First-principles data

At the HSE level, La on Hf's site in monoclinic HfO2 in P21/c (charge +1, spin 1, about C1 symmetry, nucleus: O with 2 Hf at 2.04 to 2.22 Å, 1 O at 2.29 Å and 1 La at 2.34 Å, with the most spin, mean of 2 alike) (remark: a lower, rearranged state exists) shows a principal ¹⁷O hyperfine value (smallest in size) of 10.1 MHz, a principal ¹⁷O hyperfine value (middle in size) of 10.6 MHz, a principal ¹⁷O hyperfine value (largest in size) of -111 MHz and a core-polarization part of the isotropic ¹⁷O hyperfine coupling of 34.7 MHz.
According to HSE, Cu_i-N_O in quartz (SiO2) in P3_221 (charge +2, spin 1, about C1 symmetry, nucleus: O with 2 Si at 1.66 to 1.67 Å and 1 Cu at 2.21 Å, 3.33 Å from the atom with the most spin) has a principal ¹⁷O hyperfine value (smallest in size) of -10.5 MHz, a principal ¹⁷O hyperfine value (middle in size) of -10.6 MHz, a principal ¹⁷O hyperfine value (largest in size) of -25.2 MHz and a core-polarization part of the isotropic ¹⁷O hyperfine coupling of 3.54 MHz.